Compound & Space group & Theory & Result \\
\hline
RbPbGaF6 & P312 & r2SCAN shifted to the HSE06 gap with spin–orbit coupling & RI (long-wavelength limit) 1.51; electronic dielectric constant 2.27; refractive index n (λ = 589 nm) 1.53; birefringence Δn at long wavelengths 0.039; 589 nm birefringence 0.040; Abbe number (ν_d) 41 \\
TaNb & Cmmm & DFT-r2SCAN & mean atomic volume 18.0 Å^3/atom \\
Ti4Ru3Cu & Pmmm & DFT-r2SCAN & bulk modulus K 204 GPa \\
MgAlVS4 & Imma & DFT-r2SCAN & energy above hull (E_hull) 38 meV/atom; cohesive energy 4.46 eV per atom; density 2.87 g cm⁻³ \\
Ti2Ru & I4/mmm & DFT-r2SCAN & DOS at E_F 0.94 per eV per atom \\
CsW3Cl9 & P-3 & r2SCAN+U+rVV10 & c-axis electron effective mass 18 m0 \\
FeTh2S5 & C2/c & DFT-r2SCAN & average Bader charge of Fe 1.11 e; average Bader charge of Th 2.40 e; average Bader charge of S -1.18 e \\
langasite-type Sr3Ga3NbSi2O14 & - & DFT-r2SCAN & energy offset between the first and second valence bands 0.00 eV \\
Ti2Pt2GaSb & I-42d & r2SCAN shifted to the HSE06 gap & ordinary refractive index at 589 nm 5.67; real part of the refractive index for E ∥ c at 589 nm 5.54 \\
BeZnSn2As4 & I-4 & DFT-r2SCAN & bulk modulus K 65 GPa \\
Sr3LaCu2O8 & Amm2 & DFT-r2SCAN & ΔH_f -2.27 eV per atom \\
Y3MgAu2 & P4/mmm & DFT-r2SCAN & computed E_g (with SOC) 0.00 eV \\
LaYCu2O2Se2 & P4mm & DFT-r2SCAN & mean La Bader volume 18.9 Å3; mean Y Bader volume 13.9 Å3; mean Cu Bader volume 13.5 Å3; mean O Bader volume 12.9 Å3; mean Se Bader volume 26.2 Å3 \\
Rb2SiTe2S & P-1 & r2SCAN+rVV10 & energy offset between the first and second valence bands 0.03 eV \\
Ru2TaIn & P4/mmm & DFT-r2SCAN & imaginary dielectric function ε_2 (interband only) at 0.5 eV 28; imaginary dielectric function ε_2 (interband only) at 0.75 eV 18; imaginary dielectric function ε_2 (interband only) at 1 eV 15; imaginary dielectric function ε_2 (interband only) at 1.25 eV 18; imaginary dielectric function ε_2 (interband only) at 1.5 eV 17; imaginary dielectric function ε_2 (interband only) at 2 eV 23 \\
ScFe4Al8 & I4/mmm & DFT-r2SCAN & ΔH_f -0.37 eV per atom \\
Ca3LaSb3 & P213 & r2SCAN+rVV10 & elastic stiffness constant C11 94.8 GPa; elastic stiffness constant C12 22.1 GPa; elastic stiffness constant C44 23.6 GPa \\
Ba4Po3O10 & I4/mmm & DFT-r2SCAN & DOS(E_F) (with SOC) 0.001 per eV per atom \\
Li6CuO4 & P42/nmc & r2SCAN shifted to the HSE06 gap & E_onset (direct absorption, α = 1/μm) 3.27 eV; computed absorption onset relative to the band gap 0.01 eV; E_onset (direct absorption, α = 10/μm) 3.29 eV; α at 589 nm (direct transitions only) 0.00 per μm; theoretical maximum power conversion efficiency of a 0.5 μm thick solar cell from direct absorption 2.4 % \\
CrSn3Br2Cl6 & C2/m & DFT-HSE06 & computed minimum vertical gap between the valence and conduction bands 2.42 eV; computed E_g (with SOC) 2.30 eV \\
Mn3OF8 & Cc & r2SCAN+U & elastic stiffness constant C44 54.0 GPa; elastic stiffness constant C55 53.2 GPa; elastic stiffness constant C66 39.4 GPa; elastic stiffness constant C15 -21.1 GPa; elastic stiffness constant C25 19.0 GPa; elastic stiffness constant C35 5.2 GPa \\
Fe3Co2Ni3 & Immm & DFT-r2SCAN & mean atomic volume 11.1 Å^3/atom \\
Zr2AuIn & Pmmm & DFT-r2SCAN & ΔH_f -0.47 eV per atom \\
ZnHfTeO6 & P-31c & DFT-HSE06 & computed minimum vertical gap between the valence and conduction bands 4.16 eV; computed E_g (with SOC) 4.12 eV; computed direct gap E_g,dir with spin-orbit coupling included 4.17 eV \\
NH4Fe(HPO3)2 & P63mc & r2SCAN+U+rVV10 & spacing between the uppermost valence band and the next one of like spin 0.00 eV \\
AgZr(BO3)2 & C2/c & DFT-r2SCAN & principal EFG component V_zz at the B site 2.64 ×10²¹ V/m²; boron electric field gradient (EFG) asymmetry parameter 0.19; abs(C_Q) for B 2.60 MHz; highest NQR transition frequency for B 1.31 MHz \\
SrCaNi(PO4)2 & P-1 & r2SCAN+U & minimum phosphorus–oxygen bond distance d_min 1.51 Å; minimum nickel–oxygen bond distance d_min 2.00 Å; minimum calcium–oxygen bond distance d_min 2.26 Å; minimum strontium–oxygen bond distance d_min 2.55 Å \\
pyrochlore Hg2Nb2O7 & - & DFT-r2SCAN & per-atom electron population of the occupied Hg(5d) states 9.9; occupied Hg 5d band centre relative to the VBM -4.58 eV; per-atom electron population of the occupied Nb(4d) states 2.5; occupied Nb 4d band centre relative to the VBM -3.55 eV; per-atom electron population of the occupied O(2p) states 4.9; occupied O 2p band centre relative to the VBM -2.11 eV \\
SrPt5Ge2 & Immm & DFT-r2SCAN & elastic stiffness constant C44 47.4 GPa; elastic stiffness constant C55 88.1 GPa; elastic stiffness constant C66 57.2 GPa \\
Cs2MnZr3O8 & R3m & DFT-HSE06 & computed minimum vertical gap between the valence and conduction bands 3.97 eV \\
ScIr2Zn & P4/mmm & DFT-r2SCAN & bulk resistivity times mean free path along the axis where the product is largest 12.5 ×10⁻¹⁶ Ω m² \\
NaGdPdO3 & C2/m & DFT-r2SCAN & spacing between the uppermost valence band and the next one of like spin 0.07 eV \\